Simulation summary

Crystal & Symmetry & Method & Result \\
\hline
ZrMnC & I-4m2 & GGA-PBEsol & density 6.645 g/cm³; mean distance to the nearest neighbour 2.055 Å; lattice constant a 4.347 Å; lattice constant c 8.366 Å; mean distance from the Zr site to its 3 nearest neighbours 2.169 Å \\
ordered Ti0.2Zr0.8N & Immm & r²SCAN & density 6.901 g/cm³; mean distance to the nearest neighbour 2.240 Å; lattice constant a 3.202 Å; lattice constant b 4.536 Å; lattice constant c 16.00 Å; mean distance from the Ti site to its 6 nearest neighbours 2.228 Å \\
In2NP & P-3m1 & rev-vdW-DF2 & density 6.717 g/cm³; mean distance to the nearest neighbour 2.505 Å; lattice constant a 3.433 Å; lattice constant c 6.653 Å; mean distance from the In site to its 3 nearest neighbours 2.414 Å \\
RbOs2S6 & Fd-3m & GGA-PBE & density 4.957 g/cm³; mean distance to the nearest neighbour 2.478 Å; lattice constant a 12.08 Å; mean distance from the Rb site to its 6 nearest neighbours 3.571 Å \\